[HSE12] alpha-TeVO4 (P21/c), (001) surface, 12.1 Å film: ionization potential = 7.11 eV
[HSEsol] InAl4As3Sb2 (C2), (100) surface, 14.1 Å film: ionization potential = 5.39 eV
[PBEsol] CoSnF6 (R-3), (10-10) surface, 6.0 Å film: ionization potential = 6.93 eV
[r2SCAN+D4] ZnInNO (Pmc21), (010) facet, 11.6 Å film: ionization potential = 5.58 eV
[r2SCAN] InGa2B2P5 (R3m), (11-20) facet, 5.4 Å film (remark: doubtful: the cells may differ in a second way, such as a distortion that only some of them made, so their differences needn't come from the stated change): ionization potential = 4.64 eV
[optB86b-vdW] zinc zirconium fluoride Zn2ZrF8 (C2/m), (001) facet, 12.8 Å film: ionization potential = 8.47 eV
[optPBE-vdW] SrTlO2Br (P21/m), (001) facet, 16.4 Å film: ionization potential = 5.44 eV
[PBEsol] InAlAsSb (P3m1), (11-20) facet, 8.6 Å film: ionization potential = 5.00 eV
[r2SCAN] Ca5Se4Te (I4/m), (001) surface, 6.0 Å film: ionization potential = 5.15 eV
[LDA] barium titanium oxide BaTiO3 (C2/c), (001) facet, 11.9 Å film: ionization potential = 5.41 eV
[r2SCAN+D3(BJ)] potassium palladium sulfide K2PdS2 (Immm), (100) facet, 7.2 Å film: ionization potential = 3.03 eV
[BEEF-vdW] NaRhS2 (P-3m1), (10-10) surface, 9.3 Å film: ionization potential = 5.08 eV
[r2SCAN] Rb2CdF2Cl2, film with its surfaces parallel to the (100) planes, about 9 Å thick (on the ordered crystal's own axes): ionization potential = 6.40 eV
[PBEsol] cubic Ba2CaWO6, (110) facet, 8.9 Å film: ionization potential = 5.34 eV
[LDA] CsICl6 (R-3m), (11-20) facet, 10.0 Å film: ionization potential = 7.38 eV
[TASK] tin sulfide SnS2 (R-3m), 2D slab, 2 layers: ionization potential = 7.27 eV; vs measured: SnS2 (P-3m1): ionisation energy = 6.44 eV (single crystal, 300 K, slight surface contamination, possible band bending, XPS)
[r2SCAN] NaAsS2 (C2/c), (001) surface, 5.5 Å film: ionization potential = 5.42 eV
[HSE06] lithium sulfide Li2S (Pnma), (010) facet, 9.4 Å film: ionization potential = 5.65 eV
[HSE06] InAl2P2Sb (P3m1), (11-20) surface, 8.1 Å film: ionization potential = 5.27 eV
[r2SCAN] LaBrI2, Se substituting for Br in a sheet, 1 in 8: ionization potential = 6.56 eV
[HSE06+D3(BJ)] zirconium titanium selenide ZrTi2Se6 (C2/m), 2D slab, 1 layer: ionization potential = 5.63 eV
[HISS] ScCuSSe (C2/m), (100) facet, 18.6 Å film: ionization potential = 5.56 eV
[HSE06] magnesium beryllium phosphide MgBe2P2 (P-3m1), (11-20) facet, 9.1 Å film: ionization potential = 5.20 eV
[rVV10] Bi2O2BrI (P4mm), 2D slab, 2 layers (remark: doubtful): ionization potential = 6.65 eV